Simulation summary

| Crystal | Case | Method | Remark | Total electron-impact ionization cross section at 50 eV [Å²] | Total electron-impact ionization cross section at 70 eV [Å²] | Total electron-impact ionization cross section at 100 eV [Å²] | Total electron-impact ionization cross section at 200 eV [Å²] | Total electron-impact ionization cross section at 500 eV [Å²] | Total electron-impact ionization cross section at 1000 eV [Å²] |
|---|---|---|---|---|---|---|---|---|---|
| gaseous Cu(CO)2 | name: dicarbonylcopper | binary-encounter-Bethe (BEB) theory on Hartree-Fock orbitals with an ωB97M-V threshold | not checked against measurements; Hartree-Fock's electronic state may differ from DFT's | 7.08 | 7.92 | 8.20 | 7.36 | 4.94 | 3.20 |
| gaseous SiMe2(NEt2) | name: (diethylamido)dimethylsilicon | binary-encounter-Bethe (BEB) theory on Hartree-Fock orbitals with an ωB97M-V threshold | not checked against measurements | 20.9 | 22.1 | 21.4 | 16.8 | 9.73 | 5.87 |
| gaseous Si(SiH3) | name: (silyl)silicon | binary-encounter-Bethe (BEB) theory on Hartree-Fock orbitals with an ωB97M-V threshold | not checked against measurements | 8.96 | 8.67 | 7.82 | 5.56 | 3.00 | 1.76 |
| gaseous CuCp(PMe3) | name: (cyclopentadienyl)(trimethylphosphine)copper | binary-encounter-Bethe (BEB) theory on Hartree-Fock orbitals with an ωB97M-V threshold | not checked against measurements; Hartree-Fock's electronic state may differ from DFT's | 22.8 | 24.7 | 24.6 | 20.4 | 12.6 | 7.81 |
| gaseous Co(O2CH) | name: (formato)cobalt | binary-encounter-Bethe (BEB) theory on Hartree-Fock orbitals with an ωB97M-V threshold | not checked against measurements; Hartree-Fock's electronic state may differ from DFT's | 6.39 | 7.06 | 7.25 | 6.41 | 4.21 | 2.69 |
| gaseous InMe2(NH3) | name: amminedimethylindium | binary-encounter-Bethe (BEB) theory on Hartree-Fock orbitals with an ωB97M-V threshold | not checked against measurements | 13.5 | 14.1 | 13.6 | 10.8 | 6.44 | 3.94 |
| gaseous Zn(NMe2) | name: (dimethylamido)zinc | binary-encounter-Bethe (BEB) theory on Hartree-Fock orbitals with an ωB97M-V threshold | not checked against measurements | 10.5 | 11.0 | 10.8 | 8.84 | 5.48 | 3.44 |
| gaseous Co(CO)2(NO)(CNMe) | name: dicarbonyl(methyl isocyanide)(nitrosyl)cobalt | binary-encounter-Bethe (BEB) theory on Hartree-Fock orbitals with an ωB97M-V threshold | not checked against measurements; its ionization threshold is unsure; Hartree-Fock's electronic state may differ from DFT's; spin-contaminated | 13.1 | 15.0 | 15.7 | 13.9 | 8.94 | 5.64 |
| gaseous Ru(allyl)(CO) | name: (allyl)(carbonyl)ruthenium | binary-encounter-Bethe (BEB) theory on Hartree-Fock orbitals with an ωB97M-V threshold | not checked against measurements; Hartree-Fock's electronic state may differ from DFT's | 14.9 | 15.8 | 15.6 | 12.7 | 7.62 | 4.66 |
| gaseous GaEt2 | name: diethylgallium | binary-encounter-Bethe (BEB) theory on Hartree-Fock orbitals with an ωB97M-V threshold | not checked against measurements | 14.1 | 14.8 | 14.3 | 11.3 | 6.73 | 4.15 |
| gaseous ZrCl | name: zirconium monochloride | binary-encounter-Bethe (BEB) theory on Hartree-Fock orbitals with an ωB97M-V threshold | not checked against measurements; Hartree-Fock's electronic state may differ from DFT's; a ground state's spin is unsure | 9.39 | 9.30 | 8.63 | 6.47 | 3.65 | 2.18 |